Computed values

compound & space group & system & functional & remark & result \\
\hline
AlGaN2 & R3m, No. 160 & fluorine dopant on a nitrogen site & r2SCAN, against HSE06's band edges & - & depth of the donor charge transition level from the CBM 1.20 eV; depth of the deepest F level 1.20 eV \\
ZnCuLiSiS4 & I-4, No. 82 & nickel dopant on a copper site & r2SCAN, against HSE06's band edges & - & depth of the donor charge transition level from the CBM 2.66 eV; acceptor level above the VBM 2.65 eV; deepest defect transition level, from the nearer of the VBM and CBM 0.93 eV; photon energy at the acceptor emission maximum 2.40 eV; classical energy barrier to non-radiative capture at the defect 5.81 eV \\
NbY3O7 & C2221, No. 20 & calcium dopant on an yttrium site & r2SCAN, against HSE06's band edges & - & depth of the donor charge transition level from the CBM 3.45 eV; acceptor level above the VBM 0.97 eV; deepest defect transition level, from the nearer of the VBM and CBM 0.97 eV \\
SrLa2Al2TiO9 & P3c1 & interstitial Ag & r2SCAN, against HSE06's band edges & - & depth of the donor charge transition level from the CBM 0.68 eV; deepest defect transition level, from the nearer of the VBM and CBM 1.76 eV \\
HfCa2SiO6 & P21/c, No. 14 & interstitial copper atom & r2SCAN, against HSE06's band edges & - & depth of the donor charge transition level from the CBM 1.46 eV; acceptor level above the VBM 5.19 eV; deepest defect transition level, from the nearer of the VBM and CBM 2.17 eV \\
Nb3Sb2Te5 & I-43m, No. 217 & interstitial hydrogen atom & r2SCAN+rVV10, against HSE06's band edges & - & depth of the donor charge transition level from the CBM 0.21 eV; acceptor level above the VBM 1.06 eV; deepest defect transition level, from the nearer of the VBM and CBM 0.21 eV \\
Na3SbO & Cmc21 & interstitial H & r2SCAN+rVV10, against HSE06's band edges & - & depth of the donor charge transition level from the CBM 0.83 eV; acceptor level above the VBM 0.59 eV; deepest defect transition level, from the nearer of the VBM and CBM 0.59 eV; defect formation energy of interstitial hydrogen in the +1 charge state for E_F at the top of the valence band 0.83 eV \\
copper zinc silicon selenide & Pmn21, No. 31 & interstitial hydrogen atom & r2SCAN, against HSE06's band edges & - & depth of the donor charge transition level from the CBM 1.01 eV; acceptor level above the VBM 0.67 eV; deepest defect transition level, from the nearer of the VBM and CBM 0.67 eV; defect formation energy of interstitial hydrogen in the +1 charge state for E_F at the top of the valence band 1.26 eV \\
HfOSe & P213, No. 198 & nitrogen dopant on an oxygen site & r2SCAN+rVV10, against HSE06's band edges & - & depth of the donor charge transition level from the CBM 3.01 eV; E_A − E_V of the dopant 0.50 eV; deepest defect transition level, from the nearer of the VBM and CBM 0.50 eV \\
SnGaCuS4 & I-4, No. 82 & phosphorus dopant on a sulfur site & r2SCAN, against HSE06's band edges & - & depth of the donor charge transition level from the CBM 1.73 eV; acceptor level above the VBM 1.15 eV; deepest defect transition level, from the nearer of the VBM and CBM 0.94 eV \\
Hf2PdS4 & C2/m, No. 12 & interstitial hydrogen atom & r2SCAN, against HSE06's band edges & - & depth of the donor charge transition level from the CBM 0.06 eV; acceptor level above the VBM 1.08 eV; deepest defect transition level, from the nearer of the VBM and CBM 0.06 eV; defect formation energy of interstitial hydrogen in the +1 charge state for E_F at the top of the valence band 0.71 eV \\
Al2Sr3Ge3O12 & Ia-3d, No. 230 & interstitial ruthenium atom & r2SCAN, against HSE06's band edges & - & depth of the donor charge transition level from the CBM 1.76 eV; acceptor level above the VBM 4.67 eV; deepest defect transition level, from the nearer of the VBM and CBM 2.35 eV \\
Be2MgTe2Se & P3m1, No. 156 & interstitial hydrogen atom & r2SCAN+rVV10, against HSE06's band edges & - & depth of the donor charge transition level from the CBM 2.06 eV; acceptor level above the VBM 0.86 eV; deepest defect transition level, from the nearer of the VBM and CBM 0.86 eV; defect formation energy of interstitial hydrogen in the +1 charge state for E_F at the top of the valence band 1.11 eV \\
Pt3K2S4 & Fmmm, No. 69 & phosphorus dopant on a sulfur site & r2SCAN, against HSE06's band edges & - & depth of the donor charge transition level from the CBM 1.83 eV; acceptor level above the VBM 0.83 eV; deepest defect transition level, from the nearer of the VBM and CBM 0.83 eV; photon energy at the acceptor emission maximum 1.01 eV; classical energy barrier to non-radiative capture at the defect 0.65 eV \\
Ga2BeSiN4 & I-4, No. 82 & interstitial sodium atom & r2SCAN, against HSE06's band edges & - & depth of the donor charge transition level from the CBM 0.43 eV; deepest defect transition level, from the nearer of the VBM and CBM 0.43 eV \\
gold(I) iodide & P3221, No. 154 & interstitial hydrogen atom & r2SCAN+rVV10, against HSE06's band edges & relaxed again to a volume 11% smaller than its try's & depth of the donor charge transition level from the CBM 1.69 eV; acceptor level above the VBM 1.17 eV; deepest defect transition level, from the nearer of the VBM and CBM 1.17 eV; ΔE_form(H_i, q = +1, E_F = E_VBM) for a H2 gas reservoir 0.73 eV \\
calcite-type indium borate & R-3c, No. 167 & interstitial hydrogen atom & r2SCAN, against HSE06's band edges & - & depth of the donor charge transition level from the CBM 0.71 eV; acceptor level above the VBM 3.99 eV; deepest defect transition level, from the nearer of the VBM and CBM 0.71 eV; ΔE_form(H_i, q = +1, E_F = E_VBM) for a H2 gas reservoir -1.59 eV \\
MgBaSbF & P4/nmm, No. 129 & interstitial hydrogen atom & r2SCAN+rVV10, against HSE06's band edges & - & depth of the donor charge transition level from the CBM 1.08 eV; acceptor level above the VBM 0.67 eV; deepest defect transition level, from the nearer of the VBM and CBM 0.67 eV; defect formation energy of interstitial hydrogen in the +1 charge state for E_F at the top of the valence band 1.12 eV \\
BeCu2SiTe4 & I-4, No. 82 & interstitial hydrogen atom & r2SCAN+rVV10, against HSE06's band edges & - & depth of the donor charge transition level from the CBM 1.00 eV; acceptor level above the VBM 0.35 eV; deepest defect transition level, from the nearer of the VBM and CBM 0.35 eV; defect formation energy of interstitial hydrogen in the +1 charge state for E_F at the top of the valence band 1.57 eV \\
TaAg3Te4 & P-43m, No. 215 & interstitial hydrogen atom & r2SCAN+rVV10, against HSE06's band edges & - & depth of the donor charge transition level from the CBM 1.45 eV; acceptor level above the VBM 0.71 eV; deepest defect transition level, from the nearer of the VBM and CBM 0.71 eV; defect formation energy of interstitial hydrogen in the +1 charge state for E_F at the top of the valence band 1.47 eV \\
beryllium telluride & P63mc, No. 186 & interstitial hydrogen atom & r2SCAN, against HSE06's band edges & - & depth of the donor charge transition level from the CBM 2.14 eV; deepest defect transition level, from the nearer of the VBM and CBM 0.76 eV; acceptor level above the VBM 0.76 eV; defect formation energy of interstitial hydrogen in the +1 charge state for E_F at the top of the valence band 1.63 eV \\
TiGe2O6 & P42/mnm & interstitial F & r2SCAN, against HSE06's band edges & - & depth of the donor charge transition level from the CBM 1.42 eV; acceptor level above the VBM 1.86 eV; deepest defect transition level, from the nearer of the VBM and CBM 1.42 eV \\
niobium dioxide & P21/c, No. 14 & interstitial hydrogen atom & r2SCAN, against HSE06's band edges & - & depth of the donor charge transition level from the CBM 0.11 eV; acceptor level above the VBM 1.06 eV; deepest defect transition level, from the nearer of the VBM and CBM 0.11 eV; defect formation energy of interstitial hydrogen in the +1 charge state for E_F at the top of the valence band 0.68 eV \\
orthorhombic yttrium orthoaluminate & - & interstitial hydrogen atom & r2SCAN, against HSE06's band edges & - & depth of the donor charge transition level from the CBM 2.72 eV; acceptor level above the VBM 4.64 eV; deepest defect transition level, from the nearer of the VBM and CBM 2.72 eV; ΔE_form(H_i, q = +1, E_F = E_VBM) for a H2 gas reservoir -1.19 eV \\
beryllium silicon nitride & P-4m2, No. 115 & interstitial fluorine atom & r2SCAN, against HSE06's band edges & - & depth of the donor charge transition level from the CBM 2.87 eV; acceptor level above the VBM 1.92 eV; deepest defect transition level, from the nearer of the VBM and CBM 1.92 eV \\